First-principles data

VNi7 [P-6m2]; DFT-r2SCAN; log moment slope with log volume: 5.96; hydrostatic bulk modulus: 224 GPa
Zr2Ti2GeSi [P4mm]; DFT-r2SCAN; log moment slope with log volume: 1.48; hydrostatic bulk modulus: 133 GPa
V6SnGe [Pm-3]; DFT-r2SCAN; log moment slope with log volume: 7.52; hydrostatic bulk modulus: 166 GPa
Ni₅Pt₄ [C2/m]; DFT-r2SCAN; log moment slope with log volume: 0.66; hydrostatic bulk modulus: 228 GPa
Mn₂Pd₅Cu [I4/mmm]; DFT-r2SCAN; log moment slope with log volume: 0.14; hydrostatic bulk modulus: 161 GPa
MoCr₈ [I4/mmm]; DFT-r2SCAN; log moment slope with log volume: 1.94; hydrostatic bulk modulus: 113 GPa
YTiGe [I4/mmm]; DFT-r2SCAN; log moment slope with log volume: 0.31; hydrostatic bulk modulus: 90.0 GPa
HoFeGe2 [P21/m]; DFT-r2SCAN (remark: 4f moments left out); log moment slope with log volume: 1.92; hydrostatic bulk modulus: 94.1 GPa
Y3Ti2Al9 [Immm]; DFT-r2SCAN; log moment slope with log volume: 1.80; hydrostatic bulk modulus: 86.5 GPa
LaMnNi₄ [Cmmm]; DFT-r2SCAN; log moment slope with log volume: 0.58; hydrostatic bulk modulus: 127 GPa
MnZn13 [C2/m]; DFT-r2SCAN; log moment slope with log volume: 1.19; hydrostatic bulk modulus: 81.1 GPa
NiRh3Pt4 [I4/mmm]; DFT-r2SCAN; log moment slope with log volume: 3.29; hydrostatic bulk modulus: 250 GPa
Co₂CuGe [I4/mmm]; DFT-r2SCAN; log moment slope with log volume: 2.79; hydrostatic bulk modulus: 170 GPa
NiTa2O6 [P321]; r²SCAN+U; log moment slope with log volume: 0.03; hydrostatic bulk modulus: 226 GPa
HfNb₂Fe [Cmcm]; DFT-r2SCAN; log moment slope with log volume: 5.45; hydrostatic bulk modulus: 153 GPa
Hf6Co16Ge7 [Fm-3m]; DFT-r2SCAN; log moment slope with log volume: 2.30; hydrostatic bulk modulus: 186 GPa
ZnNiP₂O₇ [P2₁/c]; r²SCAN+U; log moment slope with log volume: 0.00; hydrostatic bulk modulus: 129 GPa
Sc₁₀Bi₃Te₃ [P-62m]; DFT-r2SCAN; log moment slope with log volume: 1.14; hydrostatic bulk modulus: 72.2 GPa
LiCoAs [P4/nmm]; DFT-r2SCAN; log moment slope with log volume: 3.07; hydrostatic bulk modulus: 60.8 GPa
SrCoSn₂ [Cmcm]; DFT-r2SCAN; log moment slope with log volume: 2.66; hydrostatic bulk modulus: 49.7 GPa
Y₂Ni₃RuAs₄ [P-4m2]; DFT-r2SCAN; log moment slope with log volume: 2.42; hydrostatic bulk modulus: 140 GPa
La₂PN₄ [Pnma]; DFT-r2SCAN; log moment slope with log volume: 0.52; hydrostatic bulk modulus: 111 GPa
CrPt₂Al₄ [R-3m]; DFT-r2SCAN; log moment slope with log volume: 0.82; hydrostatic bulk modulus: 157 GPa
La₁₂Co₆Cu [Im-3]; DFT-r2SCAN; log moment slope with log volume: 2.58; hydrostatic bulk modulus: 35.1 GPa
VPd₉Ga₂ [P4/mmm]; DFT-r2SCAN; log moment slope with log volume: 3.20; hydrostatic bulk modulus: 177 GPa
Ta₂CoAu [P4mm]; DFT-r2SCAN; log moment slope with log volume: 2.40; hydrostatic bulk modulus: 216 GPa
Ti₃IrTe₆ [R-3]; DFT-r2SCAN; log moment slope with log volume: 7.06; hydrostatic bulk modulus: 54.5 GPa
MnPt₇ [Fm-3m]; DFT-r2SCAN; log moment slope with log volume: 0.31; hydrostatic bulk modulus: 249 GPa
La₂Sc₂Ge₂N [I4/mmm]; DFT-r2SCAN; log moment slope with log volume: 0.78; hydrostatic bulk modulus: 82.6 GPa
Co₂SeS [P2]; r²SCAN+rVV10; log moment slope with log volume: 1.71; hydrostatic bulk modulus: 23.0 GPa
Sc₅Si₄ [Pnma]; DFT-r2SCAN; log moment slope with log volume: 1.36; hydrostatic bulk modulus: 93.6 GPa
CaCrMnP₂ [I-4m2]; DFT-r2SCAN; log moment slope with log volume: 0.53; hydrostatic bulk modulus: 53.4 GPa